a-SiO2 (4.1 OH/nm²), reaction O-H* + Ru(EtCp)2 → O-Ru(EtCp)* + EtCpH (Ru(EtCp)2 = bis(ethylcyclopentadienyl)ruthenium) at a full inhibitor layer of 1,3-diisopropylimidazol-2-ylidene (bound by IiPr + H* → C9H17N2*; 0.7 per nm²), slab cell with a surface area of 1.45 nm² by HSE06-D3(BJ)//r²SCAN+rVV10 (remark: not checked against measurements; one patch of a glass that a learned potential made; the slab has a lower form) -> energy of the transition state with respect to the separated reactants 1.12 eV, activation energy from the adsorbed state 2.08 eV, ΔEr for forming the adsorbed products from the non-interacting reactants 0.43 eV, energy of the separated products relative to the separated reactants 2.14 eV
pristine Ru(0001), reaction Ru(tmm)(CO)3 → Ru(tmm)(CO)2* + CO* (Ru(tmm)(CO)3 = tricarbonyl(trimethylenemethane)ruthenium) at a full inhibitor layer of hexanethiol (bound by HexSH → C6H13S* + ½ H2; 5.7 per nm²), slab cell with a surface area of 1.57 nm² by rev-vdW-DF2//r²SCAN+rVV10 (remark: not checked against measurements; a higher saddle may lie on the way; a spectator ligand has slipped on or left its metal; the inhibitors move aside, over an unknown barrier) -> energy of the transition state with respect to the separated reactants 2.45 eV, activation energy from the adsorbed state 2.71 eV, change in transition-state energy on inhibition, inhibited minus uninhibited, most favourable site on each surface 5.79 eV
pristine W(110), reaction Mo(C6H6)2 → C12H11Mo* + H* (by C-H scission) at a full inhibitor layer of acetic acid (bound by AcOH → C2H3O2* + ½ H2; 7.4 per nm²), slab cell with a surface area of 1.48 nm² by rev-vdW-DF2//r²SCAN+rVV10 (remark: not checked against measurements; a structure isn't fully relaxed; from a constrained structure, not a true saddle; the inhibitors move aside, over an unknown barrier) -> energy of the transition state with respect to the separated reactants 6.76 eV, change in transition-state energy on inhibition, inhibited minus uninhibited, most favourable site on each surface 9.95 eV
a-Si3N4 with 4.3 NH2/nm² and 4.3 NH/nm², etch step (*N)3Si(NH2) + HF(g) + NH3(g) → (*N)3SiF + NH3(g) + NH3(g) (HF replacing NH2, with NH3 as the proton's relay), scission of the 1.72 Å bond at the Si with starting Si-N bonds of 1.72, 1.75, 1.77 and 1.77 Å, in-plane cell area 1.16 nm² by HSE06-D3(BJ)//r²SCAN+rVV10 (remark: r2SCAN+rVV10 missed its lab check on barriers; its edge-sharing tetrahedra may be unusually reactive; one patch of a glass that a learned potential made; one site of one small amorphous model; the surface is metastable, as it has a lower form) -> energy of the transition state with respect to the infinitely separated reactants -0.11 eV, reverse activation energy relative to the adsorbed products 1.50 eV
a-Al2O3 (7.2 OH/nm²), reaction O-H* + MoO2Cl2 → O-MoO2Cl* + HCl at a full inhibitor layer of acetylacetone (enol) (bound by Hacac + OH* → C5H7O2* + H2O; 3.6 per nm²), less one molecule per cell,, slab cell with a surface area of 1.11 nm² by r²SCAN+rVV10 (remark: not checked against measurements; one patch of a glass that a learned potential made; the slab has a lower form; the top may be a constrained point on the way into the layer) -> energy of the transition state with respect to the separated reactants -0.19 eV